Relaxed structures from a DFT study of the etch step (*Ge)(*Si)(*SiF)GeF + H(g) → (*Ge)(*Si)GeHF + *SiF• (H• breaking the Ge-Si dimer bond, from the Ge side) on Si0.5Ge0.5(100)-(2×1), with one F on each dimer atom

They can include metastable forms, forms that only their symmetry keeps from distorting, and reference structures, such as a clean host or a free molecule. Many lattices were held, and may come from another functional. Learned potentials proposed many of the starting structures, and made any amorphous part.

A slab (8 F, 28 Ge, 17 H and 28 Si atoms, net moment 1 μB), relaxed in r2SCAN+rVV10 with the first 32 atoms held:
81
Lattice="11.0667 0 0 0 11.0667 0 0 0 25" pbc="T T F"
H 3.598 0.842 6.015
H 9.121 0.841 6.005
H 4.704 1.916 6.021
H 10.257 1.954 6.036
H 0.807 3.582 6.037
H 6.372 3.599 6.016
H 1.93 4.685 6.029
H 7.483 4.721 6.046
H 9.133 6.326 6.044
H 3.584 6.371 6
H 4.724 7.489 6.036
H 10.237 7.505 6.044
H 0.831 9.102 6.049
H 6.342 9.119 6.042
H 1.928 10.234 6.016
H 7.467 10.225 6.018
Ge 2.767 0 6.959
Ge 8.3 0 6.959
Si 0 2.767 6.959
Ge 5.533 2.767 6.959
Ge 2.767 5.533 6.959
Si 8.3 5.533 6.959
Si 0 8.3 6.959
Si 5.533 8.3 6.959
Si 1.383 1.383 8.343
Ge 6.917 1.383 8.343
Si 4.15 4.15 8.343
Ge 9.683 4.15 8.343
Si 1.383 6.917 8.343
Si 6.917 6.917 8.343
Ge 4.15 9.683 8.343
Ge 9.683 9.683 8.343
Si 2.732 2.796 9.672
Si 0.05 5.523 9.704
Ge 5.535 5.53 9.735
Ge 2.753 8.278 9.746
Si 8.27 8.292 9.684
Si 5.537 11.056 9.719
Ge 11.063 0.047 9.765
Ge 8.322 2.75 9.793
Ge 4.107 1.379 11.029
Ge 9.674 6.907 11.021
Si 1.376 4.128 11.099
Si 6.931 4.162 11.095
Si 1.395 9.703 11.067
Ge 6.905 9.657 11.131
Si 9.71 1.404 11.223
Ge 4.155 6.918 11.226
Ge 5.522 2.78 12.425
Si 8.28 5.547 12.399
Ge 0.002 8.35 12.419
Si 2.739 11.036 12.408
Si 0.039 2.788 12.535
Ge 2.718 5.472 12.598
Si 5.555 8.312 12.612
Ge 8.312 11.059 12.597
Si 1.426 1.336 13.812
Si 4.128 9.766 13.83
Ge 9.668 4.218 13.865
Si 6.95 6.848 13.861
Ge 1.29 6.941 13.936
Si 9.726 9.639 13.917
Ge 6.842 1.398 13.961
Ge 4.208 4.126 14.002
Si 5.008 0.431 15.138
Ge 3.265 2.175 15.123
Ge 7.764 3.333 15.115
Ge 8.794 7.764 15.091
Si 0.267 10.835 15.094
Si 6.052 5.108 15.165
Si 10.537 6.025 15.162
Ge 2.864 8.281 15.204
F 4.127 7.035 15.48
F 10.807 0.36 16.481
H 2.487 8.716 16.621
F 5.34 11.041 16.633
F 5.846 5.416 16.712
F 10.903 5.636 16.666
F 8.321 8.214 16.716
F 2.741 2.508 16.761
F 8.239 2.943 16.755

A slab (8 F, 28 Ge, 17 H and 28 Si atoms, net moment 1 μB), relaxed in r2SCAN+rVV10 with the first 32 atoms held:
81
Lattice="11.0667 0 0 0 11.0667 0 0 0 25" pbc="T T F"
H 3.598 0.842 6.015
H 9.121 0.841 6.005
H 4.704 1.916 6.021
H 10.257 1.954 6.036
H 0.807 3.582 6.037
H 6.372 3.599 6.016
H 1.93 4.685 6.029
H 7.483 4.721 6.046
H 9.133 6.326 6.044
H 3.584 6.371 6
H 4.724 7.489 6.036
H 10.237 7.505 6.044
H 0.831 9.102 6.049
H 6.342 9.119 6.042
H 1.928 10.234 6.016
H 7.467 10.225 6.018
Ge 2.767 0 6.959
Ge 8.3 0 6.959
Si 0 2.767 6.959
Ge 5.533 2.767 6.959
Ge 2.767 5.533 6.959
Si 8.3 5.533 6.959
Si 0 8.3 6.959
Si 5.533 8.3 6.959
Si 1.383 1.383 8.343
Ge 6.917 1.383 8.343
Si 4.15 4.15 8.343
Ge 9.683 4.15 8.343
Si 1.383 6.917 8.343
Si 6.917 6.917 8.343
Ge 4.15 9.683 8.343
Ge 9.683 9.683 8.343
Si 2.733 2.793 9.671
Si 0.049 5.527 9.707
Ge 5.536 5.53 9.734
Ge 2.755 8.276 9.744
Si 8.274 8.291 9.684
Si 5.535 11.055 9.722
Ge 11.062 0.047 9.763
Ge 8.322 2.75 9.791
Ge 4.103 1.377 11.039
Ge 9.679 6.915 11.035
Si 1.376 4.126 11.093
Si 6.931 4.164 11.094
Si 1.397 9.702 11.06
Ge 6.908 9.658 11.127
Si 9.708 1.406 11.219
Ge 4.158 6.917 11.224
Ge 5.528 2.778 12.428
Si 8.282 5.545 12.402
Ge 0.016 8.365 12.431
Si 2.728 11.027 12.415
Si 0.044 2.788 12.527
Ge 2.732 5.462 12.592
Si 5.559 8.306 12.607
Ge 8.312 11.055 12.589
Si 1.407 1.331 13.802
Si 4.138 9.763 13.819
Ge 9.668 4.21 13.867
Ge 1.297 6.927 13.931
Si 6.952 6.851 13.861
Si 9.737 9.665 13.91
Ge 6.853 1.397 13.965
Ge 4.213 4.125 14.006
Si 5.009 0.434 15.122
Ge 3.255 2.169 15.103
Ge 7.767 3.332 15.125
Si 10.53 6.029 15.147
Ge 8.8 7.786 15.072
Si 0.019 0.032 15.179
Si 6.061 5.107 15.162
Ge 2.849 8.299 15.261
F 4.118 7.063 15.536
F 10.111 1.047 15.95
H 0.835 10.352 16.174
F 5.329 11.048 16.621
F 2.721 2.477 16.744
F 5.85 5.417 16.708
F 10.89 5.649 16.654
F 8.338 8.235 16.701
F 8.174 3.016 16.795

A slab (8 F, 28 Ge, 17 H and 28 Si atoms, net moment 1 μB), relaxed in r2SCAN+rVV10 with the first 32 atoms held:
81
Lattice="11.0667 0 0 0 11.0667 0 0 0 25" pbc="T T F"
H 3.598 0.842 6.015
H 9.121 0.841 6.005
H 4.704 1.916 6.021
H 10.257 1.954 6.036
H 0.807 3.582 6.037
H 6.372 3.599 6.016
H 1.93 4.685 6.029
H 7.483 4.721 6.046
H 9.133 6.326 6.044
H 3.584 6.371 6
H 4.724 7.489 6.036
H 10.237 7.505 6.044
H 0.831 9.102 6.049
H 6.342 9.119 6.042
H 1.928 10.234 6.016
H 7.467 10.225 6.018
Ge 2.767 0 6.959
Ge 8.3 0 6.959
Si 0 2.767 6.959
Ge 5.533 2.767 6.959
Ge 2.767 5.533 6.959
Si 8.3 5.533 6.959
Si 0 8.3 6.959
Si 5.533 8.3 6.959
Si 1.383 1.383 8.343
Ge 6.917 1.383 8.343
Si 4.15 4.15 8.343
Ge 9.683 4.15 8.343
Si 1.383 6.917 8.343
Si 6.917 6.917 8.343
Ge 4.15 9.683 8.343
Ge 9.683 9.683 8.343
Si 2.73 2.797 9.673
Si 0.047 5.526 9.705
Ge 5.538 5.527 9.733
Ge 2.756 8.275 9.743
Si 8.271 8.293 9.686
Si 5.535 11.056 9.72
Ge 11.062 0.046 9.764
Ge 8.324 2.748 9.793
Ge 4.103 1.379 11.031
Ge 9.676 6.912 11.029
Si 1.373 4.131 11.098
Si 6.934 4.162 11.095
Si 1.396 9.699 11.062
Ge 6.905 9.66 11.131
Si 9.711 1.404 11.224
Ge 4.16 6.916 11.223
Ge 5.524 2.778 12.423
Si 8.281 5.548 12.401
Ge 0.011 8.353 12.425
Si 2.735 11.031 12.407
Si 0.041 2.788 12.535
Ge 2.719 5.473 12.595
Si 5.556 8.312 12.609
Ge 8.314 11.058 12.598
Si 1.42 1.329 13.807
Si 4.128 9.764 13.825
Ge 9.668 4.216 13.868
Ge 1.294 6.939 13.942
Si 6.949 6.85 13.861
Si 9.732 9.644 13.914
Ge 6.844 1.396 13.964
Ge 4.209 4.126 13.998
Si 5.005 0.431 15.133
Ge 3.262 2.173 15.113
Ge 7.762 3.333 15.117
Ge 8.794 7.771 15.088
Si 0.182 10.924 15.129
Si 6.052 5.108 15.161
Si 10.533 6.028 15.162
Ge 2.871 8.278 15.206
F 4.132 7.039 15.492
F 10.533 0.634 16.332
H 2.489 8.723 16.619
F 5.331 11.039 16.628
F 5.844 5.414 16.709
F 10.893 5.642 16.668
F 8.327 8.211 16.718
F 2.743 2.496 16.755
F 8.216 2.97 16.767
